Computed values

With DFT (PBEsol), we obtain for B3N2P [P3m1] a density of states within about 0.4 eV of the Fermi energy of 0.058 states/eV per atom. With PBEsol+D3(BJ), we obtain for the Cd_Ag defect (14-fold site) in strontium silver antimonide (SrAg4Sb2) [No. 166] (doped with 25% cadmium) a density of states within about 0.4 eV of the Fermi energy of 0.250 states/eV per atom. With r2SCAN meta-GGA, we obtain for the neutral W_Mo defect (site 1 of 2) in tungsten molybdenum carbide (WMo4C5) [No. 38] (30-atom supercell) a density of states within about 0.4 eV of the Fermi energy of 0.185 states/eV per atom. Calculations on zirconium molybdenum nitride (ZrMoN2) [No. 187] with DFT (PBE) yield a density of states within about 0.4 eV of the Fermi energy of 0.472 states/eV per atom. With DFT-LDA, we obtain for the Al_Si defect (site 4 of 4) in zirconium titanium silicide (ZrTiSi4) [No. 38] (1 in every 20 substituted) (remark: doubtful: the average over energy may be far from the value at the Fermi level itself, and can even change the other way) a density of states within about 0.4 eV of the Fermi energy of 0.266 states/eV per atom. With DFT (PBE), we obtain for half-Heusler MgCuBi [F-43m] a density of states within about 0.4 eV of the Fermi energy of 0.209 states/eV per atom. Calculations on beta-AuSe with r2SCAN+D3(BJ)-ATM (remark: doubtful: it relaxed to a cell whose proportions differ from the given one's by over 8%) yield a density of states within about 0.4 eV of the Fermi energy of 0.066 states/eV per atom. With DFT-LDA, we obtain for hafnium zirconium boride (HfZrB4) [No. 71] a density of states within about 0.4 eV of the Fermi energy of 0.096 states/eV per atom. Calculations on Si3C [P3m1] with GFN1-xTB (tight binding) yield a density of states within about 0.4 eV of the Fermi energy of 0.112 states/eV per atom. Calculations on NbSi3C4 [No. 156] with GFN1-xTB (tight binding) yield a density of states within about 0.4 eV of the Fermi energy of 0.448 states/eV per atom. Calculations on the Au_Pt defect in platinum telluride (PtTe) [No. 166] (1 in every 14 substituted) with r2SCAN+rVV10 yield a density of states within about 0.4 eV of the Fermi energy of 0.423 states/eV per atom. Calculations on the Zr_Hf defect in hafnium molybdenum nitride (HfMoN2) [No. 187] (doped with 25% zirconium) with PBE+SOC (remark: doubtful: differences from other cells or methods may come from unequal k-meshes, smearings or other settings) yield a density of states within about 0.4 eV of the Fermi energy of 0.549 states/eV per atom. Calculations on the neutral H_i defect in Cu-Ga-Sn compound Cu6GaSn [No. 187] (24-atom supercell) with WC yield a density of states within about 0.4 eV of the Fermi energy of 0.284 states/eV per atom. With DFT (PBEsol), we obtain for LaAgSb2 [P4/nmm] (remark: doubtful) a density of states within about 0.4 eV of the Fermi energy of 0.283 states/eV per atom. With RPBE, we obtain for the neutral V_Se defect (next to 3 Pb and 3 Sn) in lead tin zinc selenide (PbSnZnSe3) [No. 156] (24-atom supercell) a density of states within about 0.4 eV of the Fermi energy of 0.158 states/eV per atom. With PW91, we obtain for Mn4Sb3As [P-6m2] a density of states within about 0.4 eV of the Fermi energy of 0.679 states/eV per atom, an electron spin polarization in an energy window around EF of -15.74 % and a largest atomic spin magnetic moment of 3.154 Bohr magnetons.